Calculated properties

Calculations on rhombohedral ScYAl<sub>2</sub>O<sub>6</sub> (scandium yttrium aluminum oxide) [R3, no. 146] with PBE yield a ΔH<sub>f</sub> of -3.21 eV/atom.

Calculations on Pb6SeTe5 [P2/m] with PET-MAD-S 1.6 (machine-learned potential) yield a ΔH<sub>f</sub> of -0.55 eV/atom.

With AM05, we obtain for monoclinic GeSn<sub>2</sub>N<sub>4</sub> [P2<sub>1</sub>/m, no. 11] (remark: doubtful: it includes the strain energy of another functional's geometry) a ΔH<sub>f</sub> of 0.14 eV/atom.

Calculations on trigonal LaAlO<sub>3</sub> (lanthanum aluminum oxide) [P3m1, no. 156] with PW91 (remark: doubtful: it includes the strain energy of another functional's geometry) yield a ΔH<sub>f</sub> of -2.76 eV/atom. Experimentally, LaAlO3 (perovskite, R-3c) has a formation enthalpy of -1801.6 kJ/mol, or -3.7345 eV/atom (298 K).

With optB88-vdW, we obtain for trigonal GeBi<sub>2</sub>Sb<sub>2</sub>Te<sub>7</sub> [P3m1, no. 156] a ΔH<sub>f</sub> of -0.18 eV/atom.

Calculations on gamma′-Ni<sub>3</sub>Ti with LDA yield a ΔH<sub>f</sub> of -0.53 eV/atom. In the lab, Ni3Ti (P63/mmc) shows a formation enthalpy of -140.3 kJ/mol.

Calculations on orthorhombic FeCoB<sub>2</sub> (iron cobalt boride) [Imma, no. 74] with PET-OMat-S (machine-learned potential) yield a ΔH<sub>f</sub> of -0.36 eV/atom.

With MACE-MPA-0 (machine-learned potential), we obtain for rhombohedral Zn<sub>2</sub>SSe [R-3m, no. 166] a ΔH<sub>f</sub> of -0.46 eV/atom.

With RPBE, we obtain for tetragonal La<sub>2</sub>RuAlO<sub>6</sub> (lanthanum ruthenium aluminum oxide) [P4/mmm, no. 123] (remark: doubtful: it includes the strain energy of another functional's geometry) a ΔH<sub>f</sub> of -2.40 eV/atom.

With PET-OMAD-S (machine-learned potential), we obtain for orthorhombic ZrPbTe<sub>4</sub> (zirconium lead telluride) [Cmc2<sub>1</sub>, no. 36] (remark: doubtful: it includes the strain energy of another functional's geometry) a ΔH<sub>f</sub> of -0.50 eV/atom.

With r2SCAN, we obtain for RbTe2Se6 [R-3m] a ΔH<sub>f</sub> of -0.07 eV/atom.

With PBEsol+D3(BJ), we obtain for NaLiBi2O6 [R3] a ΔH<sub>f</sub> of -1.29 eV/atom.

Calculations on tetragonal SrMnSi (strontium manganese silicide) [P4/nmm, no. 129] with LDA (remark: doubtful: it includes the strain energy of another functional's geometry) yield a ΔH<sub>f</sub> of -0.27 eV/atom.

With PET-OMat-S (machine-learned potential), we obtain for rhombohedral AuAlS<sub>2</sub> (gold aluminum sulfide) [R3m, no. 160] a ΔH<sub>f</sub> of -0.46 eV/atom.

With optB86b-vdW, we obtain for Sn2ZnTe3 [P-3m1] (remark: doubtful: it includes the strain energy of another functional's geometry) a ΔH<sub>f</sub> of -0.25 eV/atom.

Calculations on monoclinic Pb<sub>5</sub>CdSe<sub>6</sub> (lead cadmium selenide) [C2/m, no. 12] with SevenNet-0 (machine-learned potential) yield a ΔH<sub>f</sub> of -0.56 eV/atom.

With PBE, we obtain for rhombohedral Ta<sub>4</sub>Nb<sub>3</sub>C<sub>7</sub> (tantalum niobium carbide) [R-3m, no. 166] (remark: doubtful: it includes the strain energy of another functional's geometry) a ΔH<sub>f</sub> of -0.67 eV/atom.

Calculations on Co3Ag2B2 [Pbam] with PBE yield a ΔH<sub>f</sub> of 0.23 eV/atom.

With PBE, we obtain for tetragonal Ta<sub>4</sub>CBr [P4mm, no. 99] a ΔH<sub>f</sub> of -0.04 eV/atom.

With PET-OMAD-S (machine-learned potential), we obtain for Sc5BN6 [P3m1] a ΔH<sub>f</sub> of -1.44 eV/atom.

With PBE+U, we obtain for rhombohedral Gd<sub>3</sub>Ir<sub>7</sub>Au<sub>2</sub> intermetallic [R-3m, no. 166] a ΔH<sub>f</sub> of -0.54 eV/atom.

With PBE, we obtain for orthorhombic SnC<sub>2</sub>O<sub>6</sub> [C222, no. 21] (remark: doubtful: it includes the strain energy of another functional's geometry) a ΔH<sub>f</sub> of -0.73 eV/atom.

With PBE, we obtain for monoclinic Tb<sub>4</sub>CoSb<sub>9</sub> (terbium cobalt antimonide) [C2/m, no. 12] a ΔH<sub>f</sub> of -0.64 eV/atom.

Calculations on tetragonal PbSrNb<sub>2</sub>O<sub>6</sub> (lead strontium niobium oxide) [P4/mmm, no. 123] with LAK (remark: doubtful: it includes the strain energy of another functional's geometry) yield a ΔH<sub>f</sub> of -2.61 eV/atom.

Calculations on Mo3WO8 [P2/m] with PBE (remark: doubtful: it includes the strain energy of another functional's geometry) yield a ΔH<sub>f</sub> of -1.86 eV/atom.

With LDA, we obtain for VZrTi2Si8 [Amm2] (remark: doubtful: it includes the strain energy of another functional's geometry) a ΔH<sub>f</sub> of -0.60 eV/atom.

With MACE-MPA-0+D3(BJ) (machine-learned potential), we obtain for monoclinic GaInO<sub>3</sub> (gallium indium oxide) [Cm, no. 8] a ΔH<sub>f</sub> of -1.85 eV/atom.

Calculations on fluorite TiO<sub>2</sub> [Fm-3m, no. 225] with MACE-MPA-0 (machine-learned potential) yield a ΔH<sub>f</sub> of -2.93 eV/atom. In the lab, TiO2 (rutile, P42/mnm) shows a formation enthalpy of -225.7 kcal/mol.

Calculations on GaAlSb2 [P2/m] with PBEsol yield a ΔH<sub>f</sub> of 0.00 eV/atom.

With PBE, we obtain for YSc2In2N5 [P-1] (remark: doubtful: it includes the strain energy of another functional's geometry) a ΔH<sub>f</sub> of -1.16 eV/atom.

With PET-OMat-S (machine-learned potential), we obtain for orthorhombic Sc<sub>2</sub>AlGaN<sub>4</sub> (scandium aluminum gallium nitride) [Pmmm, no. 47] a ΔH<sub>f</sub> of -1.18 eV/atom.

With SCAN, we obtain for cubic VFeBi intermetallic [F-43m, no. 216] a ΔH<sub>f</sub> of 0.17 eV/atom.